We ran r2SCAN on the orthorhombic barium metaniobate(010) surface (C2221) (terminated by 4 O, with 2 O beneath) and found that its E_surf is 0.99 J m⁻².

When the orthorhombic CdZnSe2(110) surface (Pmn21) (CdZnSe2-terminated, with CdZnSe2 beneath) is calculated with r²SCAN+rVV10, the direction-averaged surface stress (tensile positive) is 0.2 N/m.

We ran r2SCAN on the tetragonal YGe(101) surface (I41/amd) (Y-terminated, with Ge and Y beneath) and found that its direction-averaged surface stress (tensile positive) is 1.6 N/m.

We ran r2SCAN on the hexagonal HfCo6Ge6(0001) surface (P6/mmm) (Ge-terminated, with 3 Co beneath) and found that its workfunction is 4.96 eV.

When tungsten substituting for niobium in monoclinic Li3NbO4 (trilithium niobate) (P2/c) is calculated with DD-RSH-CAM, the charge-state transition level (+/0) referenced to the VBM is 5.03 eV and the donor ionization energy (+/0) is 2.01 eV.

We ran r2SCAN on a neutral tantalum monovacancy in half-Heusler TaCoSn (Ta-rich) and found that its unrelaxed defect formation energy is 4.12 eV and its change in total magnetization is 1 μB.

We ran r²SCAN with HSE06 band edges on a native thulium interstitial in rhombohedral Tm6UO12 (R-3) (in the growth that favours it most) (remark: further charges may be stable) and found that its formation energy ΔE_f with the Fermi level at the center of the bandgap is 1.26 eV.

When Hf vacancy in Hf2Pd2AlSb (I-42d) is calculated with r²SCAN with HSE06 band edges (remark: further charges may be stable), the charge-state transition level (0/2-) referenced to the VBM is 0.24 eV, the charge-state transition level (0/2-) under the CBM is 0.45 eV, the charge-state transition level (2-/3-) referenced to the VBM is 0.57 eV and the charge-state transition level (2-/3-) under the CBM is 0.12 eV.

We ran HSE06 on interstitial O in CaGeO3 perovskite (Pnma) and found that its charge-state transition level (+/0) referenced to the VBM is 0.69 eV, its donor ionization energy (+/0) is 3.20 eV, its charge-state transition level (0/2-) referenced to the VBM is 3.82 eV and its charge-state transition level (0/2-) under the CBM is 0.06 eV.

We ran HSE06 on gallium substituting for zirconium adjacent to silicon substituting for zirconium in monoclinic zirconium oxide (P21/c) (remark: some electrons of Ga_Zr–Si_Zr(-3) may be the host's own; the host may rearrange around Ga_Zr–Si_Zr(-3)) and found that its total magnetization for charge state q = -3 is 0 μB.

We ran r2SCAN on a dilute Nb solute in WFe2 Laves phase (remark: it replaces W; with a chemical potential of 0.0 eV for the replaced atom) and found that its impurity solution energy relative to its pure element is -0.48 eV.

We ran r²SCAN with HSE06 band edges on Al on Si's site in SrSiO3 (P-1) (site 2i at 0.04 0.02 0.7) and found that its charge-state transition level (+/0) referenced to the VBM is 0.20 eV, its donor ionization energy (+/0) is 6.00 eV, its acceptor ionization energy (0/-) is 1.29 eV and its charge-state transition level (0/-) under the CBM is 4.90 eV.

We ran r2SCAN on the cubic aluminum trifluoride(100) surface (terminated by a half layer of F, with AlF2 beneath) and found that its energy of filled surface states above the top of the valence band is 2.15 eV and its direction-averaged surface stress (tensile positive) is 0.9 N/m.

We ran r²SCAN with HSE06 band edges on lithium substituting for calcium in γ-dicalcium germanate (site 4a at 0 0 0) (remark: further charges may be stable) and found that its ZPL of the conduction-band-to-defect transition (initial charge state 0) is 3.68 eV, its lattice reorganization energy λ (e⁻ capture, initial q = 0) is 1.21 eV, its mean phonon energy ħω for electron capture at q = 0 is 58 meV, its lower-bound estimate of the Huang–Rhys parameter S for electron trapping in charge state 0 is 21.0, its classical ΔE_b for nonradiative electron capture at charge 0 is 1.26 eV and its luminescence peak if a centre of charge 0 captures an electron radiatively is 2.47 eV.

We ran r2SCAN on the (001) face of triclinic Zn2V2O7 (zinc pyrovanadate) (P-1) (terminated by 2 O, with Zn beneath, from the bulk band edges) and found that its ionization energy is 7.46 eV.

When the monoclinic Bi2Te2O5(TeO3)2(011) surface (O-terminated, with BiTeO, O and TeO beneath, from the bulk band edges) is calculated with HSE06, the ionization energy is 6.29 eV.